| compound | space group | case | method | ΔH_f [eV atom⁻¹] |
|---|---|---|---|---|
| TaW2Mo5 | P4_2/mmc | - | r²SCAN | -0.08 |
| La2PbI2 | P-3m1 | free-standing 2D crystal, 1 layer | rVV10 | -1.28 |
| NbIr2Rh | P4/mmm | - | optB88-vdW | -0.61 |
| MgPtSn | P-62m | - | r²SCAN+D3(BJ) | -0.66 |